| crystal | symmetry | theory | result |
|---|---|---|---|
| C9H11NOS | P-1 | r2SCAN+rVV10 | hole effective mass mh* at 8° from the (100) normal 5.7 m₀; effective hole mass 19° away from the [01−1] direction 8.1 m₀; effective hole mass 8° away from the [011] direction 11 m₀ |
| KPu4Br8 (potassium plutonium bromide) | R-3m | r2SCAN+rVV10 | basal-plane hole effective mass 45 m₀ |
| CsCrSnS4 (cesium chromium tin sulfide) | Pm | r2SCAN+rVV10 | hole eff. mass (b direction) 0.53 m₀; mh* along a 6.0 m₀ |
| chromium(V) fluoride (CrF5) | Pbcm | r2SCAN+U+rVV10 | mh* along c 5.1 m₀ |
| RbCuPdS5 | P21/m | r2SCAN | hole mass 17° off the a-axis 0.88 m₀; mh at 17° to the (001) plane normal 1.1 m₀; hole eff. mass (b direction) 4.8 m₀ |
| cesium strontium trifluoride (CsSrF3) | R-3c | r2SCAN | basal-plane hole effective mass 6.7 m₀; mh* along c 6.9 m₀ |
| BaCaTa2O7 | Immm | r2SCAN | mh* along a 0.74 m₀; hole eff. mass (b direction) 42 m₀ |
| Ca2GdOsO6 | C2/m | r2SCAN | hole effective mass mh* at 5° from the (100) normal 2.2 m₀; hole eff. mass (b direction) 5.8 m₀; effective hole mass along a direction tilted 5° from the c axis 6.1 m₀ |
| Mn5CrO8 (manganese chromium oxide) | C2/m | r2SCAN+U | hole eff. mass (b direction) 2.9 m₀; effective hole mass 11° away from the [10−1] direction 8.8 m₀; effective hole mass 26° away from the [101] direction 20 m₀ |
| MnSc6O12 (manganese scandium oxide) | R-3 | r2SCAN+U | basal-plane hole effective mass 4.5 m₀; mh* along c 3.3 m₀ |
| K3Ta2AsSe11 | Cc | r2SCAN+rVV10 | effective hole mass mh parallel to [10−1] 4.2 m₀; hole eff. mass (b direction) 14 m₀; effective hole mass 22° away from the [101] direction 14 m₀ |
| Br4 Na6 O1 | R-3c | r2SCAN | mh* along c 0.81 m₀ |
| Rb2CuBr7 (rubidium copper bromide) | I4/mmm | r2SCAN+rVV10 | basal-plane hole effective mass 0.81 m₀; mh* along c 12 m₀ |
| N2 Np1 O2 Sr2 | I4/mmm | r2SCAN | basal-plane hole effective mass 0.31 m₀ |
| Li11Co2O8 | Pmm2 | r2SCAN+U | mh* along a 47 m₀ |
| C14H13NO6Zn | P-1 | r2SCAN+rVV10 | effective hole mass 20° away from the [101] direction 7.8 m₀; effective hole mass 15° away from the [011] direction 12 m₀; effective hole mass 9° away from the [110] direction 21 m₀ |
| RbSb(PO4)2 | P-3 | r2SCAN | basal-plane hole effective mass 5.2 m₀; mh* along c 2.3 m₀ |
| Cu3Sc2(SeO3)6 | P21/c | r2SCAN | hole effective mass mh* at 14° from the (100) normal 14 m₀; effective hole mass along a direction tilted 14° from the c axis 20 m₀ |
| AgZn2F5 (silver zinc fluoride) | Cmcm | r2SCAN | mh* along a 1.5 m₀; mh* along c 18 m₀ |
| Ba2CmF8 | C2/m | r2SCAN | hole eff. mass (b direction) 7.0 m₀; effective hole mass 29° away from the [101] direction 8.5 m₀; effective hole mass 25° away from the [10−1] direction 13 m₀ |
| Cs2TlCd2F7 | I4/mmm | r2SCAN | basal-plane hole effective mass 1.5 m₀ |
| Ca2ZnAs2 (calcium zinc arsenide) | Cmc21 | r2SCAN | mh* along a 0.29 m₀; hole eff. mass (b direction) 0.70 m₀; mh* along c 1.2 m₀ |
| Cl2 Na2 O5 Pa2 | I4/mmm | r2SCAN | basal-plane hole effective mass 0.65 m₀ |
| Br2 Cl1 Na3 | Immm | r2SCAN+rVV10 | mh* along a 0.75 m₀; hole eff. mass (b direction) 3.7 m₀ |
| Cs2Ce2Se5 (cesium cerium selenide) | Cmce | r2SCAN+rVV10 | mh* along c 1.3 m₀; hole eff. mass (b direction) 1.3 m₀ |
| C14H14N2O6Sn | C2/c | r2SCAN+rVV10 | hole eff. mass (b direction) 17 m₀; mh at 5° to the (001) plane normal 34 m₀ |
| Cl1 Po1 Rh1 | C2/m | r2SCAN+rVV10 | hole mass 14° off the a-axis 0.56 m₀; hole eff. mass (b direction) 2.6 m₀; mh at 14° to the (001) plane normal 3.4 m₀ |
| CeZr2MoO8 (cerium zirconium molybdenum oxide) | Cmmm | r2SCAN+U | mh* along a 6.4 m₀; hole eff. mass (b direction) 8.4 m₀; mh* along c 23 m₀ |
| BiGaO3 (bismuth gallium oxide) | Pnma | r2SCAN | hole eff. mass (b direction) 1.1 m₀; mh* along a 1.2 m₀; mh* along c 3.2 m₀ |
| Cl4 Cs1 Nb1 O1 | C2 | r2SCAN+rVV10 | hole mass 8° off the a-axis 1.8 m₀; hole eff. mass (b direction) 4.9 m₀; mh at 8° to the (001) plane normal 5.2 m₀ |
| K3PmSm2O6 | C2/m | r2SCAN | hole eff. mass (b direction) 1.9 m₀; mh* along a 1.9 m₀; effective hole mass along the ab-plane normal 7.2 m₀ |
| Cs2Cd3Cl8 (cesium cadmium chloride) | C2/m | r2SCAN+rVV10 | hole eff. mass (b direction) 8.0 m₀; effective hole mass along a direction tilted 3° from the c axis 15 m₀ |